First-principles data

r2SCAN run on Tl/a-SiO2 gate stack (remark: a learned potential made the glass) finished: effective workfunction Φ_eff = 3.60 eV, separated-electrode WF = 3.44 eV, rigid work of separation = 0.140 J m-2
HSE06 + spin-orbit coupling run on In0.5Al0.5Sb/Al0.5Ga0.5Sb on In0.5Al0.5Sb(001) finished: band offset CBM(Al0.5Ga0.5Sb) − CBM(In0.5Al0.5Sb) = -0.0863 eV, band offset VBM(In0.5Al0.5Sb) − VBM(Al0.5Ga0.5Sb) = -0.150 eV, computed Eg(In0.5Al0.5Sb) = 1.01 eV, computed Eg(Al0.5Ga0.5Sb) = 0.771 eV
r2SCAN run on La5Si3 in P63/mcm, #193, (0001)-oriented surface finished: E_vac − EF = 2.1 eV
r2SCAN+rVV10 with HSE06 band edges run on Fm-3m LaP(100) on Cmc21 K2Se3(110) finished: band offset VBM(LaP) − VBM(K2Se3) = 0.873 eV, band offset CBM(LaP) − CBM(K2Se3) = -0.536 eV